Calculated properties

Ta2PtSe4S2 in C2/m, No. 12 was studied in r²SCAN+rVV10, where its permittivity at 633 nm (ε1) equals 10 and its permittivity at 633 nm (ε2) equals 5.6.

Cu8Ge in I4/mmm, No. 139 was studied in r²SCAN, where its permittivity at 633 nm (ε1) equals -14 and its permittivity at 633 nm (ε2) equals 7.4.